Computed values

Crystal  Symmetry  Functional  Remark  Volume [A^3/atom]
Y3MnAl3Si2  P-62m  PBEsol  not the ground state  18.7
FeNiTi2O6  R3  PBEsol  -  10.0
In2TeMoO8  Cmmm  SevenNet-l3i5 (machine-learned potential)  -  12.9
InAlPSb  P3m1  PBEsol  -  27.1
Y4P3Bi  Pm-3m  r2SCAN  -  25.2
TbTaO4  C2/c  r2SCAN  -  12.5
Li2BaAs2  I4/mmm  vdW-DF-cx  -  22.1
Sr2YScAg2S2Se4  C2/m  r2SCAN  -  23.9